TiTaNbC3 (Imm2), V_C[0] defect (site 2 of 3), 30-atom simulation cell, with respect to the elemental phases | PBEsol | formation energy E_f: 0.50 eV
WMo2VS8 (Imm2), Vac_S[0] defect (site 2 of 4), 24-atom simulation cell, with respect to the elemental phases | r2SCAN+D3(BJ)-ATM (remark: doubtful: it includes the strain energy of another functional's geometry) | formation energy E_f: 2.77 eV
zirconium(III) bromide (ZrBr3) (P6_3/mcm), V_Zr[0] defect, 24-atom simulation cell, Zr-rich chemical potentials | LDA (remark: doubtful: it includes the strain energy of another functional's geometry) | formation energy E_f: 1.75 eV
ordered NaTa0.5Nb0.5O3 (R-3), V_Nb[0] defect, 40-atom simulation cell, with respect to the elemental phases | PBE | formation energy E_f: 17.32 eV
Li7Pb2 (Cmmm), Li_Pb[0] defect (next to 13 Li and 1 Pb), 36-atom simulation cell, Pb-rich chemical potentials | WC (remark: doubtful: it includes the strain energy of another functional's geometry) | formation energy E_f: 1.70 eV
CdI2-type platinum(IV) selenide, Se_Pt[0] defect, -1.5% biaxial (0001) strain, 27-atom supercell, Pt-rich conditions | PBE+D3(BJ) | formation energy E_f: 2.07 eV
LaFeSi (P4/nmm), neutral Fe interstitial, 24-atom cell, from the pure elements | PBEsol | formation energy E_f: 1.67 eV
AuGaGeSe4 (I-4), Ge_Se[0] defect, 35-atom simulation cell, with respect to the elemental phases | r2SCAN (remark: doubtful: it includes the strain energy of another functional's geometry) | formation energy E_f: 1.84 eV
chromic fluoride (CrF3) (R-3c), Cr_i[0] defect, 32-atom simulation cell, F-rich chemical potentials | LDA (remark: doubtful: it includes the strain energy of another functional's geometry) | formation energy E_f: 14.14 eV
ordered Ge0.5Si2.5N4 (Pm), N_i[0] defect, 42-atom simulation cell, with respect to the elemental phases | SevenNet-0 (machine-learned potential) | formation energy E_f: 4.34 eV
ordered Ga0.75Al0.25P0.5As0.5 (R3m), As_P[0] defect (site 2 of 2), 32-atom simulation cell, with respect to the elemental phases | PBEsol (remark: doubtful) | formation energy E_f: 0.17 eV
ordered Sn0.125Si0.375Ge0.5 (P-4m2), Si_i[0] defect, 32-atom simulation cell, with respect to the elemental phases | PBE | formation energy E_f: 3.20 eV
B-diniobium pentoxide, V_O[0] defect (next to 3 Nb), 28-atom simulation cell, O-rich chemical potentials | PBE | formation energy E_f: 5.66 eV
elemental iron (Fe) (I4/mmm), Fe_i[0] defect, biaxially strained by -1% in the (001) plane, supercell of 32 atoms, pure-element chemical potentials | PBE (remark: doubtful) | formation energy E_f: 4.37 eV
indium mononitride (InN) (F-43m), Cu_i[0] defect, 32-atom simulation cell, In-rich chemical potentials | PBE (remark: doubtful) | formation energy E_f: 2.35 eV
tsumoite (bismuth monotelluride), V_Bi[0] defect (site 2 of 3), 36-atom simulation cell, Bi-rich chemical potentials | PBE+D3(BJ) (remark: doubtful) | formation energy E_f: 2.25 eV
ordered SnS1.5Se0.5 (P-1), S_Sn[0] defect (site 3 of 3), 24-atom simulation cell, with respect to the elemental phases | SCAN (remark: doubtful: it includes the strain energy of another functional's geometry) | formation energy E_f: 3.10 eV
GaAlO3 (R3c), Li_i[0] defect, 40-atom simulation cell, with respect to the elemental phases | PBEsol | formation energy E_f: 1.82 eV
rock-salt magnesium monoxide, V_Mg[0] defect, 54-atom simulation cell, Mg-rich chemical potentials | LDA (remark: doubtful: it includes the strain energy of another functional's geometry) | formation energy E_f: 9.15 eV
SnPtS4 (Imma), S_Pt[0] defect, 24-atom simulation cell, with respect to the elemental phases | SCAN (remark: doubtful: it includes the strain energy of another functional's geometry) | formation energy E_f: 3.48 eV
ordered WSe1.5Te0.5 (P3m1), W_Se[0] defect (site 3 of 3), 24-atom simulation cell, with respect to the elemental phases | PBEsol (remark: doubtful: it includes the strain energy of another functional's geometry) | formation energy E_f: 5.35 eV
Ca6PBiCl6 (P4/mmm), V_Cl[0] defect (site 2 of 3), 28-atom simulation cell, with respect to the elemental phases | PET-OMat-S (machine-learned potential) | formation energy E_f: 4.35 eV
rock-salt ZrC (Fm-3m), neutral Zr vacancy, 54-atom cell, Zr-rich | r2SCAN | formation energy E_f: 9.75 eV
Pb2ZrTiO6 (Imm2), neutral Zr-on-Ti antisite, 40-atom cell, from the pure elements | PBE | formation energy E_f: -0.78 eV